formula, space group, theory, static ε_r
tetragonal AgZn2AlTe4, No. 121, r²SCAN and r²SCAN+rVV10, 10.1
RbNiCl3, P63/mmc, r²SCAN+U and HSE06, 8.1
tetragonal Ag2BeGeSe4, No. 82, r2SCAN meta-GGA, 10.6
Li2SnS3, C2/c, r2SCAN meta-GGA, 21.1
Ni2O(BO3), Pnma, r²SCAN+U and HSE06, 10.8
rhombohedral LiNO3, No. 167, r2SCAN meta-GGA, 6.8
triclinic BaAsF5, No. 2, r2SCAN meta-GGA, 10.9
cubic Rb2NaRhF6, No. 225, r2SCAN meta-GGA, 5.6